DFT results

[HSE06 on r²SCAN geometries] InGaZnO4 in the amorphous phase, O atom (bonded to 1 In and 2 Ga; 3.99 Å from the defect) at interstitial H (charge -1; as H on metal; nearest metals Zn at 1.6 Å, In at 2.1 Å, Zn at 2.8 Å, In at 3.0 Å and Ga at 3.3 Å) (remark: such values missed their lab check; a learned potential made the glass; usually not the lowest form at this charge): ¹⁷O quadrupole coupling constant (C_Q) = 5.24 MHz
[r²SCAN+rVV10] hydroxylated (-111)-oriented monoclinic ZrO2 with 4.5 bridging OH nm⁻², plus 4.5 adsorbed HCl nm⁻², 1.33 nm² slab cell (remark: a rebuilt layer, which a real surface needn't reach; from a provisional projection): average O-Zr back-bond ICOHP before surface modification (bonds that stay intact, surface O that receives 1 added H) = -4.36 eV, post-modification mean ICOHP of surviving back bonds to Zr at surface O bonded to 1 added H = -2.93 eV
[r²SCAN on r²SCAN+rVV10 geometries] bare (100)-oriented silicon surface with asymmetric dimers in a primitive (2×2) pattern, intact adsorbed aniline, coverage 0.85 × 10¹⁴ cm⁻²: change in the vacuum energy level from the adsorbate-free to the adsorbate-covered surface = -1.15 eV
[r2SCAN meta-GGA] IrLiSn4 [I4/mcm], crystal structure from r2SCAN: ρλ along the a axis at constant λ = 69.6 ×10⁻¹⁶ Ω m², ρλ along the c axis at constant λ = 21.7 ×10⁻¹⁶ Ω m², resistivity times electron mean free path (same λ for all states, from the directional mean of the conductivity) = 40.1 ×10⁻¹⁶ Ω m²
[transition-state theory on r²SCAN+rVV10] (0001) surface of β-Si3N4 terminated by F (6.0 nm⁻²) and NH (6.0 nm⁻²), etch step (*N)2(*NH)SiF + HF(g) + NH3(g) → (*N)2SiF2···*NH2 + NH3(g) (HF adding across the Si-N back bond (to *NH), with NH3 as the proton's relay), A_cell = 1.50 nm² (remark: this method missed its lab check on barriers; the products lie above the transition state): decadic logarithm of the barrier-crossing rate constant in s⁻¹ from the adsorbed state at 25 °C = -8.1, decadic logarithm of the barrier-crossing rate constant in s⁻¹ from the adsorbed state at 250 °C = 0.1, decadic logarithm of the barrier-crossing rate constant in s⁻¹ from the adsorbed state at 600 °C = 4.4
[rev-vdW-DF2] RhSi (rhodium monosilicide) [Pnma], (1 0 0) slab, outer planes as cut: Rh2/Si/Si/Rh2 at depths of 0.0/1.0/1.8/2.8 Å, axes: 5.6 × 3.1 × 6.4 Å (remark: not checked against measurements): surface energy per unit area (at mid-range chemical potentials) = 3.02 J m⁻², surface energy per unit area (Si-poor limit) = 2.61 J m⁻², surface energy per unit area (Si-rich limit) = 3.42 J m⁻²
[rev-vdW-DF2] bare Mo(110) surface, ordered monolayer of the amine C18H39N (R-NH2 → RNH2*, R = octadecyl), surface density 4.77 molecules per nm², 1 in each cell (remark: not checked against measurements): per-molecule reaction energy ΔEr (from the uncoated surface and gaseous reactant, ΔEr < 0 favorable) = -2.50 eV, area-normalized reaction energy with respect to the uncoated substrate and the vapor (negative values favorable) = -11.9 eV/nm², work function of the bare surface = 4.82 eV
[RPBE//rev-vdW-DF2] the reaction CHCHCC* → CCHCC* + H* on Al/Co-terminated CoAl(110) (remark: not checked against measurements): ΔEr (each adsorbed species calculated separately) = -0.07 eV
[GGA-PBEsol] lone In ad-atom directly on MgO(100), with no layer in between, no reaction with the surface (remark: the same calculation in r2SCAN+rVV10 missed its lab check): binding energy relative to the free atom (positive = bound) = 0.77 eV
[PBE0-D3(BJ)//ωB97X-D3(BJ)] gas-phase dissociative ionization e⁻ + GaBr3(PMe3) → GaBr3⁺ + PMe3 + 2 e⁻ (remark: not checked against measurements): thermochemical onset at 0 K = 11.85 eV
[LAK + defect scattering theory] Mo3Si (trimolybdenum silicide) [Pm-3n], substitutional N (N_Si) in the off-centre configuration (remark: not checked against measurements): dρ_0/dc (c → 0) = 14.1 μΩ cm per at.%
[optB88-vdW//rev-vdW-DF2] SiBr2I* → SiBrI* + Br* on the Si-terminated NbSi2(10-12) surface (remark: not checked against measurements): ΔEr (each adsorbed species calculated separately) = -0.35 eV
[ωB97X-D3(BJ)] gaseous C2F5CH=CH2⁺, doublet, cation of: 3,3,4,4,4-pentafluoro-1-butene: ZPVE = 1.837 eV
[RPBE on r²SCAN geometries] TiSi2 (titanium disilicide) [Fddd], Fe-for-Si substitution (FeSi) (remark: not checked against measurements): solution energy of Fe relative to bulk Fe and bulk Si = 1.36 eV
[optB88-vdW//rev-vdW-DF2] Ni(cyclo[CCHCHCHCH])(NO) adsorbed on Ni-terminated δ-Ni2Si(100) (axes b < a < c) (remark: the same calculation in rev-vdW-DF2 missed its lab check): ΔEf (vs. Ni(s), CH4(g), NH3(g), H2O(g), H2(g)) = 7.38 eV
[CCSD(T)//ωB97X-D3(BJ)] vapor-phase elimination of atomic Cl from SiCl(NH3) to give Si(NH3) (remark: not checked against measurements): ΔE_diss(0 K) = 4.22 eV
[rev-vdW-DF2] C2H5(a) → CH3CH(a) + H(a) on IrAl(110)-Al/Ir: C–H distance in the transition state, breaking bond = 1.56 Å, transition-state imaginary-mode wavenumber with immobile slab atoms, sign dropped = 672 cm⁻¹, Bader charge on the adsorbate in the transition state (net) = -0.25 e, zero-point energy correction to the forward activation energy = -0.15 eV
[PBE0-D3(BJ)] the gas-phase reaction AsH2I → AsH2 + I: As-I bond distance to the departing ligand in the reactant complex = 2.555 Å, total Wiberg-Mayer bond order to the leaving ligand = 0.99, reciprocal of the compliance constant of the bond that breaks = 166 N/m, Σq_Bader over the atoms of the leaving ligand, reactant state = -0.25 e, electronic dissociation energy with fragments kept at their geometries in the reactant = 240 kJ mol⁻¹
[r2SCAN meta-GGA] bixbyite diindium trioxide [Ia-3], Ga-for-In substitution (GaIn), charge state 0, at the In site with 6 O neighbors at 2.18 Å (remark: such values missed their lab check, which had only other elements): In 3d binding-energy shift from the defect-free crystal in the initial-state approximation (average of 6 atoms 3.3 Å from the defect center) = 0.01 eV, In 3d binding-energy shift from the defect-free crystal in the initial-state approximation (average of 3 atoms 3.8 Å from the defect center) = 0.01 eV, initial-state In 3d BE shift vs. pristine bulk (one atom, 5.1 Å from defect center) = 0.03 eV
[harmonic transition-state theory on r²SCAN+rVV10//rev-vdW-DF2] W(CO)2* → W(CO)* + CO* on W(110) (remark: the same calculation in rev-vdW-DF2 missed its lab check on barriers): log10 kf(200 °C) in s⁻¹ = -0.9, log10 kf(300 °C) in s⁻¹ = 1.6, log10 kf(400 °C) in s⁻¹ = 3.3, log10 of the reverse rate coefficient in s⁻¹ per surface site at 300 °C, for unit coverages of the reacting species = 8.3
[HSE06+rVV10 on r²SCAN+rVV10 geometries] one Ir atom on free-standing monolayer 1H-WS2 with two neighbouring empty S columns (remark: the same calculation in r2SCAN+rVV10 missed its lab check): binding energy at the most stable site, relative to the free atom (positive = bound) = 5.63 eV, energy at the penetration transition state, referenced to the free atom = -4.43 eV, energy relative to an adatom on the pristine sheet at its deepest site = -2.94 eV, transition-state energy for passing through the sheet, relative to an adatom on the pristine sheet = -1.75 eV
[harmonic transition-state theory on rev-vdW-DF2] reaction Ir(acac)(CO)2* → Ir(CH3C(O)CC(CH3)O)(CO)2* + H* on Ir(111), acac: acetylacetonate (remark: this method missed its lab check on barriers): log10 kf(200 °C) in s⁻¹ = 3.0, log10 kf(300 °C) in s⁻¹ = 4.6, log10 kf(400 °C) in s⁻¹ = 5.7, log10 of the reverse rate coefficient in s⁻¹ per surface site at 300 °C, for unit coverages of the reacting species = 2.5, log10 of the reactive sticking probability at 300 °C = 0.0
[rev-vdW-DF2] CHCHC* → CHC* + CH* on Ru(10-11) (remark: this method missed its lab check): activation barrier relative to the adsorbed reactant = 0.54 eV
[rev-vdW-DF2] parallel-stacked bilayer WSe2 in AbA BcB registry, compressive normal stress of 2 GPa across the layers, letters run bottom to top, capital letters denote anions (remark: not checked against measurements; sensitive to the choice of valence shells): spacing of the atomic planes bounding the van der Waals gap = 2.976 Å